Computed values

film of cubic InSb (110) on cubic GaP (110) by r2SCAN+rVV10 with HSE06 band edges => barrier height for holes going from the film to the substrate 0.46 eV, barrier height for electrons going from the substrate to the film -1.66 eV
film of orthorhombic YF₃ (010) on orthorhombic Ag₂SiO₃ (011) by r2SCAN+rVV10 with HSE06 band edges => barrier height for holes going from the film to the substrate -3.60 eV, barrier height for electrons going from the substrate to the film 4.69 eV
film of hexagonal MoTe₂ (0001) on trigonal Hf₂N₂S (0001) by r2SCAN+rVV10 with HSE06 band edges => barrier height for holes going from the film to the substrate -0.07 eV, barrier height for electrons going from the substrate to the film -0.61 eV
film of half-Heusler NbFeSb (110) on cubic ZnGa₂O₄ (110) by r2SCAN+rVV10 with HSE06 band edges => barrier height for holes going from the film to the substrate 3.21 eV, barrier height for electrons going from the substrate to the film 0.05 eV
film of tetragonal HgCdTe₂ (100) [zincblende (110)] on tetragonal ZnP₂ (001) by r2SCAN+rVV10 with HSE06 band edges => barrier height for holes going from the film to the substrate 0.47 eV, barrier height for electrons going from the substrate to the film -1.22 eV
film of cubic ZnTe (110) on rhombohedral CuInO₂ (011̄2) by r2SCAN+rVV10 with HSE06 band edges => barrier height for holes going from the film to the substrate 0.82 eV, barrier height for electrons going from the substrate to the film 1.17 eV
film of rhombohedral GeTe (112̄0) on tetragonal Ba₂SnO₄ (001) by r2SCAN+rVV10 with HSE06 band edges => barrier height for holes going from the film to the substrate 2.91 eV, barrier height for electrons going from the substrate to the film -0.80 eV
film of cubic InP (110) on tetragonal InGaP₂ (100) [zincblende (110)], lattice match 3 by r2SCAN+rVV10 with dielectric-dependent hybrid r2SCAN band edges (remark: this method missed its lab check) => barrier height for holes going from the film to the substrate -0.05 eV, barrier height for electrons going from the substrate to the film -0.41 eV
film of cubic Sc₂O₃ (110) on cubic RbF (100) by r2SCAN+rVV10 with HSE06 band edges => barrier height for holes going from the film to the substrate 2.70 eV, barrier height for electrons going from the substrate to the film 0.64 eV
F-43m TaRuSb(110) on P21/c As2Se3(010) by r2SCAN+rVV10 with HSE06 band edges => barrier height for holes going from the film to the substrate 0.70 eV, barrier height for electrons going from the substrate to the film -0.01 eV
film of cubic GaP (110) on cubic SiGe (110), lattice match 2 by HSE06 (remark: this method missed its lab check) => barrier height for holes going from the film to the substrate -0.83 eV, barrier height for electrons going from the substrate to the film 0.36 eV
film of monoclinic SrNb₂O₆ (101) on hexagonal BeO (101̄0) by r2SCAN+rVV10 with HSE06 band edges => barrier height for holes going from the film to the substrate -0.26 eV, barrier height for electrons going from the substrate to the film -5.34 eV
Pnma LaYO3(100) on I4mm Pb2ZrTiO6(100) [perovskite (110)] by r2SCAN+rVV10 with HSE06 band edges => barrier height for holes going from the film to the substrate -0.75 eV
film of cubic SrN₂O₆ (100) on orthorhombic MoO₃ (100) by r2SCAN+rVV10 with HSE06 band edges => barrier height for holes going from the film to the substrate 0.42 eV, barrier height for electrons going from the substrate to the film 2.99 eV
film of tetragonal MgSiAs₂ (110) on tetragonal AgInS₂ (110) by r2SCAN+rVV10 with dielectric-dependent hybrid r2SCAN band edges (remark: this method missed its lab check) => barrier height for holes going from the film to the substrate 0.52 eV, barrier height for electrons going from the substrate to the film 0.74 eV
film of orthorhombic Y₃TaO₇ (110) on cubic HfO₂ (111) by r2SCAN+rVV10 with HSE06 band edges => barrier height for holes going from the film to the substrate 0.20 eV, barrier height for electrons going from the substrate to the film -0.17 eV